We ran r²SCAN on Y5Ru2Rh (I4/mcm) and found that its distance between nearest ruthenium atoms is 2.47 Å, its shortest Y–Ru distance is 2.90 Å and its shortest Y–Rh distance is 3.09 Å.

We ran r²SCAN on rhombohedral Rb<sub>2</sub>YTe<sub>3</sub>O<sub>12</sub> (R-3m, No. 166) and found that its shortest Te–O distance is 1.86 Å, its shortest Y–O distance is 2.23 Å and its shortest Rb–O distance is 3.19 Å.

When NaLaCu2F8 (I422) is calculated with r2SCAN+U, the shortest Cu–F distance is 1.90 Å, the shortest La–F distance is 2.42 Å and the shortest Na–F distance is 2.43 Å.

When monoclinic Ba<sub>3</sub>Gd<sub>2</sub>MoO<sub>9</sub> (C2/c, No. 15) is calculated with r²SCAN, the shortest Mo–O distance is 1.93 Å, the shortest Gd–O distance is 2.19 Å and the shortest Ba–O distance is 2.68 Å.

When monoclinic La<sub>2</sub>WO<sub>6</sub> (P2/c, No. 13) is calculated with r²SCAN, the shortest W–O distance is 1.84 Å and the shortest La–O distance is 2.36 Å.

When cubic Y<sub>6</sub>Mg<sub>23</sub>Ga (Fm-3m, No. 225) is calculated with r²SCAN, the shortest Y–Ga distance is 2.89 Å and the distance between nearest magnesium atoms is 2.92 Å.

We ran r2SCAN+rVV10 on C16H18Br2N2Zn (P21/m) and found that its shortest H–C distance is 1.08 Å, its shortest N–C distance is 1.29 Å, its distance between nearest carbon atoms is 1.38 Å, its shortest N–Zn distance is 2.03 Å and its shortest Zn–Br distance is 2.33 Å.

We ran r²SCAN on monoclinic Sc<sub>3</sub>Ni<sub>7</sub>Si<sub>4</sub> (C2/m, No. 12) and found that its shortest Ni–Si distance is 2.27 Å and its shortest Sc–Si distance is 2.72 Å.